Task: estimate the MACE-MPA-0 (machine-learned potential) result for TaCrAlC in P63mc.
Answer: bulk modulus 194 GPa

Q: What does EAM (force field) give for monoclinic Ag4Ni in No. 12?
A: The bulk modulus is 116 GPa.

Task: estimate the PET-OMat-S (machine-learned potential) result for hexagonal SnLi8O6 in No. 185.
Answer: bulk modulus 70 GPa

Task: estimate the PBEsol result for monoclinic SnZn2GeN4 in No. 7.
Answer: bulk modulus 161 GPa

Experiment gives InN (Fm-3m) a bulk modulus of 163 GPa (rock-salt, high-pressure phase, zero-pressure value, energy-dispersive XRD).
Task: estimate the r2SCAN result for rock-salt InN in Fm-3m.
Answer: bulk modulus 186 GPa

Q: What does MACE-MPA-0 (machine-learned potential) give for orthorhombic Al4PtCoRu2 in No. 65?
A: The bulk modulus is 200 GPa.

When ZnSe (F-43m) is measured, the bulk modulus is 62 GPa (zincblende, ultrasonic).
Q: What does PET-MAD-S 1.6 (machine-learned potential) give for zinc-blende ZnSe in No. 216?
A: The bulk modulus is 61 GPa.

Q: What does MACE-MPA-0+D3(BJ) (machine-learned potential) give for hexagonal MoSnS4 in No. 187?
A: The bulk modulus is 59 GPa.